Calculated properties

orthorhombic ZrTa$_{2}$Si$_{6}$ in C222; RPBE; density of states within about 0.2 eV of the Fermi level: 0.227 states/eV per atom
hcp Ni in P63/mmc; r2SCAN+rVV10; density of states within about 0.2 eV of the Fermi level: 1.683 states/eV per atom; mean Fermi velocity: 2.359 10⁵ m/s; spin polarisation near the Fermi level: -82.63 %; largest spin moment on one atom: 0.693 μB [experiment: Ni (fcc, Fm-3m): ordered moment = 0.6 μB (for Ni, 0 K, neutron diffraction)]
trigonal Nb$_{2}$CN in P-3m1, (10-10) facet, 10.4 Å film; DFT-PBEsol; density of states within about 0.2 eV of the Fermi level: 0.389 states/eV per atom
orthorhombic GaAl$_{2}$ in Immm, (001) facet, 17.4 Å film; rev-vdW-DF2; density of states within about 0.2 eV of the Fermi level: 0.465 states/eV per atom
ThCr2Si2-type BaRh$_{2}$As$_{2}$ in I4/mmm, (101) facet, 11.5 Å film; DFT-PBEsol; density of states within about 0.2 eV of the Fermi level: 0.519 states/eV per atom
CaF2-type cobalt disilicide; AM05; density of states within about 0.2 eV of the Fermi level: 0.336 states/eV per atom; mean Fermi velocity: 7.631 10⁵ m/s
orthorhombic SnPbGe$_{2}$ in Pmn2$_{1}$, (100) facet, 6.6 Å film; rev-vdW-DF2; density of states within about 0.2 eV of the Fermi level: 0.391 states/eV per atom
copper monoxide (CuO), (101) surface slab, about 8 Å thick, with Se for the outermost O; PBE+U; density of states within about 0.2 eV of the Fermi level: 0.316 states/eV per atom; spin polarisation near the Fermi level: 10.80 %; largest spin moment on one atom: 0.558 μB
orthorhombic Al$_{2}$InGaTe$_{3}$Se in Immm, (010) facet, 5.8 Å film; DFT (LDA); density of states within about 0.2 eV of the Fermi level: 0.396 states/eV per atom
ε-titanium(II) hydride in I4/mmm, (101) facet, 7.6 Å film; DFT-PBEsol; density of states within about 0.2 eV of the Fermi level: 0.524 states/eV per atom
rocksalt scandium monoantimonide in Fm-3m; PW91; density of states within about 0.2 eV of the Fermi level: 0.179 states/eV per atom; mean Fermi velocity: 6.617 10⁵ m/s
Co2NiSi6 in I4/mmm; WC; density of states within about 0.2 eV of the Fermi level: 0.240 states/eV per atom
tetragonal ZnGeSb$_{2}$ in P-4m2, ultrathin sheet, 3 layers; vdW-DF-cx; density of states within about 0.2 eV of the Fermi level: 0.352 states/eV per atom
B2 nickel monoaluminide; DFT-PBEsol; density of states within about 0.2 eV of the Fermi level: 0.406 states/eV per atom; mean Fermi velocity: 7.475 10⁵ m/s
L12 Pt$_{3}$Zn, (111) facet, 8.9 Å film; DFT-r2SCAN; density of states within about 0.2 eV of the Fermi level: 0.832 states/eV per atom
rhombohedral Ni$_{2}$Al$_{5}$ in R-3m, (11-20) facet, 7.1 Å film; DFT-r2SCAN; density of states within about 0.2 eV of the Fermi level: 0.515 states/eV per atom